Relaxed structures from a DFT study of a Si dangling bond (backed by three O) near the interface of SiO2 on Si(001) (model 2)

They can include metastable forms and reference structures, such as a clean host or a free molecule. Learned potentials proposed many of the starting structures, and made any amorphous part.

A reaction's end (H7O84SSi167, net moment 1 μB), relaxed in r2SCAN:
259
Lattice="12.1738 0 0 0 12.1738 0 0.0833 -0.0539 29.9199" pbc="T T T"
H 12.129 8.199 0.078
Si 9.063 6.957 0.208
Si 7.013 10.751 0.598
Si 4.11 5.249 0.667
O 7.847 7.936 0.678
Si 0.929 0.424 0.845
O 8.611 5.575 0.921
O 3.873 6.805 1.046
H 3.514 1.24 1.149
Si 10.06 3.01 1.128
Si 11.16 7.761 1.096
O 2.039 11.43 1.144
Si 4.899 1.771 1.239
Si 0.022 4.09 1.243
Si 10.902 11.654 1.276
O 2.99 9.107 1.878
Si 7.316 8.837 1.962
Si 6.139 0.072 2.24
Si 8.732 4.604 2.237
Si 1.133 2.338 2.326
Si 4.734 3.772 2.379
Si 3.542 7.655 2.402
Si 9.918 1.152 2.51
Si 12.053 6.074 2.464
Si 10.989 9.659 2.47
Si 2.512 10.568 2.451
Si 6.738 4.283 3.535
Si 5.583 8.002 3.507
Si 9.032 9.192 3.628
Si 4.345 11.504 3.621
Si 7.925 0.672 3.652
Si 2.959 3.015 3.69
Si 1.798 6.682 3.695
Si 10.272 5.469 3.821
Si 0.636 10.226 3.825
Si 11.645 1.817 3.895
Si 6.127 6.133 4.894
Si 3.676 1.171 4.979
Si 7.308 2.492 4.993
Si 2.391 4.85 5.049
Si 9.64 7.357 5.045
Si 4.938 9.719 5.011
Si 8.49 10.999 5.019
Si 0.051 12.106 5.132
Si 10.969 3.667 5.16
Si 1.226 8.434 5.16
Si 5.488 1.838 6.346
Si 4.291 5.487 6.302
Si 1.895 0.569 6.415
Si 9.11 3.045 6.424
Si 7.855 6.711 6.396
Si 11.505 7.893 6.423
Si 3.105 9.1 6.394
Si 6.703 10.365 6.399
Si 10.335 11.543 6.398
Si 0.617 4.281 6.48
Si 6.1 0.019 7.727
Si 9.741 1.201 7.75
Si 4.881 3.667 7.707
Si 3.683 7.28 7.733
Si 1.249 2.406 7.759
Si 8.497 4.884 7.756
Si 12.143 6.098 7.808
Si 7.281 8.537 7.756
Si 10.94 9.732 7.769
Si 2.488 10.925 7.763
Si 7.926 0.59 9.096
Si 11.584 1.788 9.102
Si 3.067 3.043 9.098
Si 6.687 4.258 9.113
Si 10.316 5.472 9.137
Si 1.837 6.725 9.101
Si 5.469 7.924 9.116
Si 9.111 9.123 9.11
Si 0.624 10.339 9.095
Si 4.299 11.578 9.105
Si 7.295 2.397 10.446
Si 10.941 3.612 10.44
Si 2.445 4.884 10.429
Si 3.674 1.21 10.47
Si 6.101 6.109 10.459
Si 9.727 7.323 10.475
Si 1.228 8.543 10.483
Si 4.879 9.764 10.47
Si 8.532 10.95 10.47
Si 12.198 12.14 10.485
Si 0.599 4.274 11.75
Si 1.863 0.573 11.842
Si 5.492 1.798 11.841
Si 9.121 2.97 11.794
Si 4.272 5.489 11.788
Si 7.912 6.734 11.834
Si 11.549 7.947 11.828
Si 3.049 9.194 11.834
Si 6.705 10.372 11.82
Si 10.371 11.506 11.843
Si 1.251 2.463 13.077
Si 4.918 3.668 13.14
Si 8.502 4.83 13.077
Si 12.126 6.084 13.107
Si 3.677 7.34 13.106
Si 9.723 1.138 13.176
Si 7.355 8.604 13.196
Si 6.044 12.134 13.233
Si 10.986 9.726 13.295
Si 2.435 10.949 13.31
Si 11.619 1.806 14.392
Si 3.076 3.066 14.429
Si 10.278 5.436 14.44
Si 1.795 6.762 14.362
Si 6.745 4.265 14.513
Si 5.509 7.95 14.462
Si 7.887 0.516 14.562
Si 9.146 9.163 14.676
Si 0.611 10.344 14.73
Si 4.267 11.515 14.703
Si 2.562 4.998 15.642
Si 10.992 3.6 15.725
Si 7.42 2.432 15.827
Si 6.351 6.21 15.787
Si 12.19 0.157 15.944
Si 3.655 1.318 15.875
Si 9.404 7.115 15.853
Si 1.14 8.359 15.975
Si 4.827 9.559 16.045
Si 8.502 10.981 16.117
O 7.865 6.664 16.409
Si 0.64 4.469 16.887
Si 4.223 6.057 16.997
Si 5.536 2.016 17.114
Si 9.38 2.621 17.147
Si 11.475 7.263 17.135
Si 10.151 0.285 17.158
Si 1.825 0.91 17.298
Si 3.199 8.234 17.275
Si 6.711 9.934 17.44
O 12.144 5.827 17.543
O 5.354 3.385 17.977
O 5.806 0.854 18.2
H 2.243 11.954 18.173
Si 1.496 3.002 18.453
O 9.174 3.429 18.591
Si 4.296 4.415 18.644
O 11.302 7.945 18.592
O 3.014 8.543 18.886
Si 6.024 11.595 18.883
O 2.936 3.588 18.971
O 10.08 10.186 19.079
Si 7.225 8.456 19.336
Si 10.676 11.675 19.269
O 6.258 7.144 19.509
O 8.792 7.983 19.475
Si 10.258 8.67 19.561
O 0.517 2.986 19.742
O 4.705 11.319 19.78
O 7.374 11.704 19.78
O 12.227 11.693 19.788
O 4.915 4.92 20.049
Si 8.951 3.27 20.195
O 7.96 2.014 20.425
O 9.83 0.196 20.463
Si 2.939 8.318 20.494
H 6.923 9.298 20.521
Si 5.382 6.348 20.639
Si 8.26 0.466 20.73
O 2.433 0.014 20.867
O 10.37 2.986 20.899
O 1.429 7.933 20.927
O 8.245 4.517 20.957
O 4.048 7.221 20.969
O 10.965 8.709 21.003
Si 3.739 11.229 21.066
Si 11.949 2.799 21.154
O 3.269 9.702 21.238
Si 0.834 12.124 21.161
O 0.235 1.35 21.699
Si 12.195 7.944 21.733
O 11.712 6.407 21.813
O 6.296 5.97 21.933
O 0.181 3.885 22.265
Si 7.337 4.765 22.296
O 0.622 11.028 22.305
H 7.606 10.855 22.363
O 4.589 11.608 22.375
S 7.783 -0.024 22.688
O 6.604 3.376 22.733
H 9.729 1.448 22.87
Si 12.011 5.303 22.941
O 0.129 8.67 23.187
O 8.232 5.192 23.585
Si 12.214 10.246 23.581
O 4.97 1.567 23.797
O 1.123 5.817 23.752
O 10.696 10.765 23.842
Si 4.629 -0.001 23.883
O 10.796 5.28 23.985
Si 6.11 2.653 24.105
O 3.161 11.93 24.515
Si 9.419 4.785 24.62
O 9.569 3.18 24.795
O 5.72 11.443 24.824
O 7.315 1.931 24.923
O 0.966 10.524 24.888
O 5.457 3.785 25.038
O 5.547 6.39 24.976
O 6.251 8.906 25.016
O 8.222 10.548 24.978
O 3.192 5.221 25.052
Si 9.732 11.095 25.106
Si 1.61 5.408 25.222
O 9.628 0.53 25.345
Si 8.828 1.935 25.508
Si 4.708 5.113 25.507
Si 6.714 10.376 25.497
O 0.929 3.977 25.623
Si 2.377 10.981 25.55
Si 6 7.61 25.929
O 3.279 9.697 25.953
O 9.197 5.493 26.063
O 1.244 6.615 26.244
O 10.389 10.193 26.27
O 2.886 2.458 26.534
O 7.351 7.248 26.736
O 0.427 1.547 26.846
Si 1.351 2.905 26.773
O 2.13 11.751 26.947
O 4.833 7.904 27.009
O 8.767 2.265 27.084
O 4.724 5.144 27.125
O 6.66 10.466 27.124
H 3.595 2.623 27.164
Si 8.268 6.034 27.273
Si 3.702 8.991 27.359
Si 1.073 7.416 27.643
O 12.011 8.496 27.565
Si 11.14 9.875 27.643
Si 0.886 0.24 27.726
O 7.306 4.811 27.755
O 2.407 8.272 27.998
O 12.011 11.208 27.965
O 5.445 2.9 28.077
O 1.145 3.686 28.157
Si 5.774 4.495 28.15
O 5.489 0.278 28.316
O 4.37 10.05 28.403
O 9.261 0.149 28.521
O 9.141 6.603 28.52
Si 5.793 10.849 28.461
Si 8.866 1.721 28.582
O 0.894 6.259 28.779
O 9.982 9.783 28.8
Si 5.856 1.672 29.066
O 1.266 0.792 29.204
O 7.447 1.816 29.346
Si 1.306 4.767 29.323
O 9.879 2.636 29.443
O 5.494 5.109 29.612
Si 9.371 11.096 29.615
O 2.88 4.713 29.766

A reaction's end (H7O84SSi167, net moment 1 μB), relaxed in r2SCAN:
259
Lattice="12.1738 0 0 0 12.1738 0 0.0833 -0.0539 29.9199" pbc="T T T"
H 12.112 8.193 0.067
Si 9.034 6.938 0.178
Si 6.987 10.742 0.564
Si 4.105 5.256 0.665
O 7.826 7.92 0.665
Si 0.914 0.412 0.833
O 8.591 5.561 0.911
H 3.506 1.234 1.134
Si 10.043 3.005 1.131
O 3.904 6.816 1.055
Si 11.133 7.751 1.073
Si 4.893 1.764 1.212
Si 0.004 4.087 1.228
O 2.021 11.421 1.151
Si 10.88 11.647 1.258
Si 7.297 8.833 1.938
O 2.974 9.101 1.885
Si 6.123 0.06 2.218
Si 8.713 4.6 2.232
Si 1.116 2.332 2.31
Si 4.723 3.761 2.364
Si 12.033 6.07 2.45
Si 3.537 7.653 2.405
Si 9.902 1.14 2.504
Si 10.967 9.65 2.451
Si 2.494 10.561 2.455
Si 6.719 4.276 3.528
Si 5.575 8.002 3.51
Si 7.904 0.661 3.64
Si 9.011 9.185 3.615
Si 4.333 11.501 3.614
Si 2.944 3.007 3.674
Si 1.779 6.673 3.683
Si 10.256 5.466 3.813
Si 0.609 10.216 3.817
Si 11.63 1.811 3.884
Si 6.11 6.125 4.888
Si 3.659 1.166 4.969
Si 7.29 2.482 4.983
Si 2.374 4.84 5.036
Si 9.621 7.352 5.035
Si 4.922 9.717 5.008
Si 8.469 10.99 5.009
Si 10.951 3.66 5.15
Si 1.207 8.424 5.149
Si 0.031 12.098 5.123
Si 5.469 1.833 6.338
Si 4.27 5.481 6.294
Si 1.877 0.563 6.405
Si 9.091 3.038 6.414
Si 7.836 6.704 6.392
Si 11.483 7.887 6.417
Si 3.083 9.095 6.386
Si 6.686 10.361 6.397
Si 10.315 11.537 6.391
Si 0.599 4.275 6.47
Si 6.08 0.014 7.723
Si 9.721 1.194 7.742
Si 4.862 3.661 7.698
Si 8.48 4.876 7.748
Si 3.662 7.273 7.725
Si 1.231 2.4 7.75
Si 12.126 6.091 7.799
Si 7.26 8.529 7.751
Si 10.919 9.725 7.763
Si 2.467 10.918 7.756
Si 7.906 0.585 9.09
Si 11.565 1.783 9.094
Si 3.048 3.039 9.09
Si 6.665 4.253 9.105
Si 10.296 5.466 9.131
Si 1.814 6.721 9.095
Si 5.443 7.92 9.111
Si 9.088 9.118 9.105
Si 0.604 10.335 9.089
Si 4.277 11.573 9.098
Si 7.273 2.393 10.437
Si 10.923 3.605 10.434
Si 2.425 4.877 10.421
Si 3.652 1.204 10.462
Si 6.079 6.104 10.451
Si 9.706 7.316 10.469
Si 1.207 8.538 10.477
Si 4.856 9.758 10.468
Si 8.509 10.943 10.465
Si 12.176 12.135 10.479
Si 0.58 4.266 11.745
Si 1.842 0.567 11.834
Si 5.471 1.792 11.833
Si 9.098 2.966 11.786
Si 4.247 5.487 11.784
Si 7.885 6.733 11.828
Si 11.527 7.947 11.82
Si 3.024 9.193 11.832
Si 6.68 10.37 11.818
Si 10.348 11.501 11.836
Si 1.233 2.453 13.073
Si 4.896 3.662 13.13
Si 8.477 4.827 13.065
Si 12.107 6.081 13.094
Si 3.658 7.338 13.104
Si 9.695 1.132 13.167
Si 7.333 8.601 13.195
Si 6.02 12.132 13.232
Si 10.962 9.721 13.29
Si 2.41 10.946 13.31
Si 11.594 1.794 14.379
Si 3.059 3.052 14.428
Si 10.253 5.439 14.419
Si 1.768 6.765 14.354
Si 6.718 4.261 14.507
Si 5.484 7.955 14.466
Si 7.862 0.517 14.563
Si 9.122 9.168 14.674
Si 0.583 10.345 14.728
Si 4.245 11.508 14.705
Si 2.554 4.998 15.62
Si 10.967 3.598 15.691
Si 7.398 2.436 15.826
Si 6.329 6.206 15.781
Si 9.382 7.113 15.841
Si 12.149 0.153 15.946
Si 3.635 1.304 15.884
Si 1.116 8.359 15.972
Si 4.817 9.562 16.058
Si 8.475 10.984 16.122
O 7.846 6.653 16.391
Si 0.621 4.462 16.842
Si 4.199 6.047 16.995
Si 5.524 1.993 17.129
Si 9.366 2.64 17.138
Si 11.449 7.253 17.127
Si 10.113 0.295 17.171
Si 1.789 0.9 17.293
Si 3.179 8.23 17.272
O 12.131 5.818 17.503
Si 6.703 9.929 17.46
O 5.309 3.359 17.984
O 5.837 0.827 18.192
H 2.202 11.943 18.165
Si 1.445 2.999 18.427
O 9.2 3.492 18.555
Si 4.252 4.394 18.642
O 11.263 7.902 18.592
O 2.98 8.529 18.878
Si 6.018 11.578 18.922
O 2.881 3.581 18.958
O 10.035 10.15 19.011
Si 7.19 8.424 19.348
Si 10.6 11.643 19.281
O 6.221 7.107 19.483
O 8.758 7.95 19.478
Si 10.218 8.651 19.546
O 0.41 3.036 19.669
O 4.631 11.296 19.711
O 12.167 11.644 19.76
O 7.292 11.655 19.904
O 4.857 4.903 20.046
Si 8.901 3.241 20.145
O 7.929 1.964 20.21
O 9.764 0.119 20.489
Si 2.907 8.308 20.491
H 6.872 9.252 20.532
Si 5.343 6.329 20.629
O 2.388 -0.012 20.805
Si 8.201 0.474 20.808
O 10.293 2.925 20.898
O 8.182 4.466 20.931
O 1.396 7.92 20.916
O 4.016 7.211 20.958
O 10.94 8.724 20.978
Si 3.702 11.22 21.026
Si 11.882 2.797 21.1
Si 0.793 12.102 21.111
O 3.239 9.692 21.23
O 0.221 1.355 21.599
Si 12.157 7.947 21.717
O 11.658 6.414 21.798
O 6.258 5.945 21.915
O 0.124 3.884 22.206
Si 7.299 4.74 22.281
O 0.595 11.042 22.29
O 4.562 11.635 22.312
S 7.814 0.311 22.777
O 6.576 3.364 22.758
Si 11.964 5.292 22.908
O 0.095 8.677 23.165
O 8.207 5.207 23.546
Si 12.179 10.254 23.559
O 1.079 5.795 23.721
Si 4.605 -0.013 23.834
O 4.918 1.56 23.804
O 10.666 10.775 23.815
H 0.317 1.355 23.926
O 10.764 5.253 23.968
Si 6.063 2.636 24.122
O 3.127 11.898 24.453
H 12.113 1.277 24.559
Si 9.376 4.757 24.579
O 9.496 3.145 24.702
O 5.668 11.419 24.792
O 0.929 10.509 24.872
O 8.19 10.526 24.925
O 5.363 3.782 25.011
O 5.495 6.382 24.955
O 6.22 8.885 24.983
O 7.215 1.976 25.066
O 3.126 5.245 25.063
Si 9.684 11.098 25.064
Si 1.543 5.417 25.206
O 9.573 0.52 25.359
Si 6.683 10.363 25.437
Si 8.781 1.931 25.493
Si 4.647 5.114 25.492
Si 2.344 10.982 25.511
O 0.86 3.994 25.635
Si 5.967 7.599 25.901
O 3.242 9.7 25.936
O 9.157 5.445 26.037
O 1.167 6.636 26.21
O 10.349 10.202 26.241
O 2.837 2.451 26.457
O 7.319 7.22 26.705
Si 1.319 2.912 26.759
O 0.376 1.573 26.891
O 2.091 11.773 26.899
O 4.808 7.904 26.989
O 8.839 2.307 27.068
H 3.563 2.582 27.076
O 4.679 5.149 27.113
O 6.632 10.459 27.075
Si 8.231 6.003 27.24
Si 3.672 8.989 27.331
Si 1.032 7.426 27.616
O 11.974 8.508 27.556
Si 11.102 9.887 27.609
Si 0.86 0.241 27.711
O 7.265 4.787 27.731
O 11.981 11.212 27.947
O 2.376 8.266 27.972
O 5.384 2.894 28.055
Si 5.731 4.486 28.124
O 1.191 3.688 28.156
O 5.473 0.272 28.292
O 4.343 10.049 28.377
Si 5.77 10.84 28.41
O 9.237 0.163 28.514
O 9.101 6.575 28.495
Si 8.863 1.741 28.555
O 0.861 6.262 28.753
O 9.949 9.791 28.776
Si 5.836 1.671 29.029
O 1.268 0.763 29.196
O 7.426 1.844 29.287
Si 1.289 4.783 29.31
O 9.863 2.637 29.452
O 5.471 5.095 29.594
Si 9.344 11.101 29.592
O 2.848 4.754 29.801

A reaction's end (H7O84SSi167, net moment 1 μB), relaxed in r2SCAN:
259
Lattice="12.1738 0 0 0 12.1738 0 0.0833 -0.0539 29.9199" pbc="T T T"
H 12.121 8.174 0.067
Si 9.069 6.947 0.22
Si 7.021 10.748 0.594
Si 4.11 5.238 0.677
O 7.855 7.938 0.664
Si 0.941 0.419 0.843
O 8.595 5.567 0.92
O 3.856 6.793 1.046
H 3.516 1.238 1.124
Si 10.067 3.009 1.127
Si 11.164 7.75 1.104
O 2.046 11.421 1.139
Si 4.9 1.765 1.241
Si 0.027 4.087 1.247
Si 10.914 11.655 1.28
O 2.992 9.101 1.87
Si 7.321 8.829 1.961
Si 6.14 0.064 2.242
Si 8.734 4.597 2.24
Si 1.141 2.333 2.324
Si 4.739 3.764 2.386
Si 3.541 7.65 2.406
Si 9.922 1.153 2.508
Si 12.061 6.068 2.472
Si 10.994 9.656 2.469
Si 2.515 10.561 2.453
Si 6.743 4.276 3.539
Si 5.585 7.997 3.503
Si 9.035 9.188 3.626
Si 4.345 11.498 3.624
Si 7.929 0.666 3.652
Si 2.964 3.007 3.697
Si 1.803 6.679 3.705
Si 10.273 5.464 3.822
Si 0.64 10.222 3.828
Si 11.65 1.814 3.895
Si 6.128 6.128 4.892
Si 3.679 1.165 4.984
Si 7.309 2.485 4.994
Si 9.646 7.353 5.046
Si 4.94 9.712 5.011
Si 8.493 10.993 5.019
Si 2.394 4.844 5.055
Si 0.053 12.102 5.136
Si 10.969 3.664 5.162
Si 1.225 8.432 5.168
Si 4.293 5.485 6.306
Si 1.895 0.565 6.421
Si 5.489 1.834 6.351
Si 9.111 3.038 6.427
Si 7.857 6.706 6.395
Si 11.505 7.89 6.433
Si 3.107 9.098 6.397
Si 6.705 10.361 6.399
Si 10.336 11.54 6.404
Si 0.617 4.276 6.484
Si 6.101 0.014 7.732
Si 4.881 3.665 7.712
Si 3.684 7.276 7.737
Si 9.739 1.197 7.756
Si 1.249 2.401 7.763
Si 8.5 4.879 7.757
Si 12.145 6.095 7.813
Si 7.283 8.534 7.757
Si 10.94 9.729 7.775
Si 2.486 10.922 7.769
Si 7.924 0.585 9.105
Si 11.582 1.786 9.109
Si 3.068 3.041 9.103
Si 6.688 4.254 9.117
Si 10.316 5.469 9.142
Si 1.839 6.723 9.107
Si 5.469 7.923 9.119
Si 9.11 9.123 9.114
Si 0.622 10.338 9.102
Si 4.298 11.575 9.11
Si 10.938 3.611 10.448
Si 2.446 4.88 10.434
Si 3.671 1.208 10.473
Si 7.291 2.394 10.452
Si 6.099 6.107 10.46
Si 9.727 7.321 10.479
Si 1.227 8.543 10.489
Si 4.879 9.761 10.474
Si 8.529 10.949 10.478
Si 12.193 12.138 10.494
Si 1.861 0.569 11.845
Si 5.485 1.798 11.848
Si 9.116 2.971 11.799
Si 0.597 4.273 11.756
Si 4.274 5.485 11.793
Si 7.91 6.734 11.836
Si 11.547 7.949 11.835
Si 3.049 9.189 11.835
Si 6.701 10.372 11.83
Si 10.363 11.509 11.851
Si 1.254 2.461 13.079
Si 8.5 4.832 13.079
Si 12.121 6.085 13.111
Si 3.68 7.333 13.109
Si 9.712 1.143 13.186
Si 4.913 3.67 13.155
Si 7.348 8.602 13.204
Si 6.037 12.134 13.245
Si 10.982 9.725 13.3
Si 2.434 10.946 13.308
Si 11.614 1.815 14.39
Si 3.068 3.067 14.444
Si 10.268 5.448 14.443
Si 1.799 6.753 14.363
Si 6.74 4.28 14.52
Si 5.505 7.937 14.472
Si 7.874 0.533 14.581
Si 9.146 9.151 14.68
Si 0.614 10.341 14.727
Si 4.259 11.507 14.714
Si 10.98 3.609 15.724
Si 2.539 4.991 15.664
Si 7.402 2.455 15.844
Si 6.345 6.21 15.808
Si 12.193 0.158 15.933
Si 3.642 1.309 15.884
Si 9.399 7.113 15.868
Si 1.154 8.358 15.966
Si 4.822 9.549 16.049
Si 8.492 10.977 16.108
O 7.858 6.669 16.44
Si 0.604 4.496 16.904
Si 4.213 6.039 17.011
Si 10.14 0.281 17.129
Si 5.513 2.019 17.117
Si 9.379 2.63 17.139
Si 11.477 7.29 17.111
Si 1.806 0.932 17.304
Si 3.2 8.222 17.279
Si 6.717 9.902 17.442
O 12.121 5.857 17.579
O 5.279 3.324 18.064
O 5.869 0.825 18.162
H 2.2 11.992 18.209
Si 1.443 3.018 18.464
O 11.325 8.056 18.541
O 9.225 3.455 18.603
Si 4.242 4.408 18.675
Si 5.946 11.557 18.843
O 3.006 8.547 18.898
O 2.857 3.627 19.038
O 9.966 10.194 19.18
Si 10.644 11.659 19.228
Si 7.243 8.416 19.324
O 8.807 7.911 19.436
O 6.255 7.128 19.535
Si 10.243 8.656 19.545
O 0.427 2.932 19.741
O 4.583 11.326 19.688
O 12.168 11.664 19.814
O 7.177 11.702 19.938
O 4.875 4.92 20.081
Si 8.944 3.322 20.184
O 9.761 0.24 20.403
O 7.88 2.082 20.358
Si 8.209 0.548 20.547
Si 2.931 8.325 20.499
H 7.006 9.258 20.53
Si 5.358 6.345 20.655
O 2.383 0.024 20.898
O 1.423 7.936 20.945
O 10.292 2.939 20.987
O 8.233 4.55 20.962
O 4.044 7.242 20.996
O 10.943 8.664 20.997
Si 3.697 11.241 21.029
Si 11.894 2.77 21.167
Si 0.784 12.107 21.173
O 3.25 9.716 21.256
O 0.149 1.313 21.727
Si 12.181 7.916 21.727
O 11.716 6.374 21.808
O 6.269 5.963 21.959
O 0.158 3.853 22.268
Si 7.331 4.782 22.309
O 0.585 10.997 22.308
O 4.629 11.66 22.289
H 8.139 10.898 22.394
S 7.814 0.011 22.633
O 6.635 3.363 22.745
Si 12.019 5.279 22.942
H 9.041 0.325 23.101
O 0.088 8.638 23.192
O 8.236 5.206 23.59
Si 12.201 10.21 23.585
O 1.14 5.788 23.739
Si 4.612 -0.015 23.829
O 4.993 1.549 23.778
O 10.678 10.75 23.854
O 10.806 5.27 23.993
Si 6.117 2.647 24.113
O 3.146 11.89 24.443
Si 9.424 4.781 24.619
O 9.552 3.162 24.747
O 5.721 11.399 24.724
O 7.337 1.869 24.876
O 0.956 10.498 24.884
O 8.217 10.615 24.909
O 3.216 5.208 25.036
O 5.577 6.368 24.97
O 6.313 8.882 24.992
O 5.482 3.766 25.059
Si 9.746 11.076 25.15
Si 1.632 5.393 25.213
O 9.65 0.534 25.269
Si 8.838 1.935 25.51
Si 4.725 5.104 25.515
Si 6.714 10.37 25.463
Si 2.379 10.964 25.524
O 0.951 3.963 25.613
Si 6.036 7.593 25.916
O 3.297 9.693 25.92
O 9.206 5.454 26.074
O 1.265 6.606 26.225
O 10.354 10.157 26.299
O 2.908 2.471 26.537
O 7.382 7.232 26.727
O 0.445 1.539 26.832
Si 1.366 2.9 26.777
O 2.15 11.757 26.906
O 4.859 7.91 26.974
O 8.784 2.244 27.076
O 4.736 5.148 27.127
O 6.665 10.493 27.077
H 3.598 2.594 27.199
Si 8.283 6.014 27.288
Si 3.723 8.99 27.333
O 12.029 8.481 27.547
Si 1.095 7.402 27.632
Si 0.909 0.231 27.711
Si 11.157 9.853 27.665
O 7.308 4.799 27.756
O 12.032 11.194 27.913
O 2.428 8.27 27.966
O 5.446 2.899 28.079
O 1.14 3.68 28.153
Si 5.776 4.492 28.165
O 5.502 0.284 28.292
O 4.391 10.055 28.364
Si 5.813 10.857 28.447
O 9.27 0.132 28.505
O 9.157 6.588 28.524
Si 8.88 1.705 28.588
O 0.922 6.249 28.763
O 10.007 9.775 28.819
Si 5.858 1.668 29.072
O 1.286 0.767 29.189
O 7.455 1.813 29.328
Si 1.317 4.756 29.329
O 9.894 2.626 29.432
O 5.499 5.114 29.618
Si 9.382 11.093 29.63
O 2.896 4.694 29.747
